At the r2SCAN level, a (023) slab of Hf4GaC2 (hafnium gallium carbide) [Cmcm, no. 63] shows a specific surface energy of 2.15 J/m².

According to r2SCAN, the (10-10) surface of Hf5Ge3 [P63/mcm] has a specific surface energy of 1.90 J/m².